compound & case & theory & remark & result \\
\hline
N diffusion toward the bulk at the Mo(111) surface & 1.9 N nm⁻², initial state: lowest-energy site ≤ 2.15 Å deep, final state: lowest-energy site 2.15–4.3 Å deep & rev-vdW-DF2 & - & E$_{a}$ (overall, without ZPE) 1.14 eV; ΔZPE‡ -0.01 eV; prefactor of the rate constant at 300 °C 6.7e+12 s⁻¹ \\
F-covered monoclinic HfO$_{2}$($\bar{1}$11), 18.3 F atoms/nm² & ligand transfer F* + TiCl4 → Cl* + TiFCl3, which hands Cl to a top Hf atom (originally bonded to 5 F and 3 O), 1.31 nm² surface cell & r2SCAN+rVV10 & this method missed its lab check on barriers; a higher saddle may lie on the way; the ligand ends on another atom; the saddle may be that of another motion; the starting site has a lower form; the surface is metastable, as it has a lower form & maximum energy climb along the path through desorption, from any state to a later one 0.83 eV \\
α-cristobalite SiO$_{2}$(101) with 4.9 Q3 silanols per nm² & etch step (*O)2(*S)SiF + HF(g) + H2O(g) → (*O)(*S)SiF2 + *OH + H2O(g) (HF breaking the Si-O back bond, with H2O as the proton's relay; S in place of one of the site's O neighbours), 1.63 nm² surface cell & r2SCAN+rVV10 & this method missed its lab check on barriers; a better way to the gas may need less & maximum energy climb along the path through desorption, from any state to a later one 1.35 eV \\
migration of atomic oxygen out toward the stepped (211) face of iridium & least strongly bound atom of the O adlayer (9.6 nm⁻², 7 per cell), from its lowest-energy site within 2.15 Å below the surface to its lowest-energy adsorption site, other adatoms remaining on the surface & rev-vdW-DF2 & not checked against measurements; metastable, as a structure with another adatom moved lies lower; the saddle leads to a state with another adatom moved & E$_{a}$ (overall, without ZPE) 0.07 eV \\
hydrogen-passivated (2×1) reconstruction of the silicon (001) surface, outside the reaction site & reaction Br* + H* → HBr(g) (recombinative desorption) at the two atoms of one dimer (Si-Br and Si-H), 2.36 nm² surface cell & HSE06-D3(BJ)//r2SCAN+rVV10 with a CCSD(T) cluster correction & r2SCAN+rVV10 missed its lab check on barriers; a lower path may exist & overall barrier height, largest energy difference between any state and a later, higher one, counting desorption 3.10 eV \\